DFT results

ωB97M-V//ωB97X-D3(BJ) gives gaseous Ru(C6H6)(C4H6) (name: (benzene)(butadiene)ruthenium) (remark: not checked against measurements; the ion is at best metastable) an adiabatic electron affinity (AEA) of -0.63 eV and an anion vertical electron detachment energy (VEDE) of 0.22 eV.

ωB97M-V//ωB97X-D3(BJ) gives gaseous AlMe2(NCMe) (name: (acetonitrile)dimethylaluminium) (remark: not checked against measurements) an adiabatic electron affinity (AEA) of 0.47 eV.

ωB97M-V//ωB97X-D3(BJ) predicts that gaseous YCl2(NCMe) (name: (acetonitrile)dichloroyttrium) (remark: not checked against measurements) has an adiabatic electron affinity (AEA) for forming the rearranged anion of 3.55 eV.

PBE0-D3(BJ)//ωB97X-D3(BJ) gives gaseous CH2FI (name: fluoroiodomethane) (remark: not checked against measurements) an adiabatic electron affinity (anion is a weakly bound complex of fragments) of 0.99 eV.

ωB97M-V//ωB97X-D3(BJ) predicts that gaseous GeH(C2H4) (name: (ethylene)hydridogermanium) (remark: not checked against measurements) has an adiabatic electron affinity (AEA) of 1.51 eV.

r2SCAN-D4//ωB97X-D3(BJ) predicts that gaseous Si(CH2tBu)Cl3 (name: trichloro(neopentyl)silane) (remark: this method's mean absolute error is over its lab check's limit) has an adiabatic electron affinity (AEA) of 0.48 eV.

CCSD(T)//ωB97X-D3(BJ) gives gaseous Si2Cl6 (name: hexachlorodisilane (HCDS)) (remark: not checked against measurements) an adiabatic electron affinity (AEA) of 1.13 eV and an anion vertical electron detachment energy (VEDE) of 2.63 eV.

ωB97M-V//ωB97X-D3(BJ) predicts that gaseous In(nPr) (name: propylindium) (remark: not checked against measurements) has an adiabatic electron affinity (AEA) of 0.17 eV.

r2SCAN-D4//ωB97X-D3(BJ) gives gaseous ZnEt(NEt2) (name: (diethylamido)(ethyl)zinc) (remark: not checked against measurements; the ion is at best metastable) an adiabatic electron affinity (AEA) of -0.29 eV and an anion vertical electron detachment energy (VEDE) of 0.77 eV.

ωB97M-V//ωB97X-D3(BJ) predicts that gaseous NHEt (name: ethylaminyl radical) has an adiabatic electron affinity (AEA) of 0.52 eV.

r2SCAN-D4//ωB97X-D3(BJ) gives gaseous SiH3(SH) (name: (sulfanyl)silane) (remark: not checked against measurements; the ion is at best metastable) an adiabatic electron affinity (AEA) of -0.33 eV and an anion vertical electron detachment energy (VEDE) of 1.25 eV.

CCSD(T)//ωB97X-D3(BJ) gives gaseous Ir(NH2)2 (name: diamidoiridium) (remark: not checked against measurements; spin-contaminated) an adiabatic electron affinity (AEA) of 1.28 eV and an anion vertical electron detachment energy (VEDE) of 1.21 eV.